compound	symmetry	method	calculated min. direct gap [eV]	bandgap calculated with spin–orbit coupling (SOC) [eV]
ReCeCsN4	P21/m	r2SCAN meta-GGA	1.44	1.35
Cu<sub>2</sub>InAlSeS<sub>3</sub>	P1	HSE06 hybrid DFT	1.88	1.87